## gaseous SeCl4, name: selenium tetrachloride
ωB97X-D3(BJ) results
shortest center-to-ligand Se-Cl distance: 2.122 angstrom
max. central atom-ligand distance d(Se-Cl): 2.303 angstrom
Cl-Se-Cl bond angle (min.): 90 degrees
largest ∠Cl–Se–Cl: 180 degrees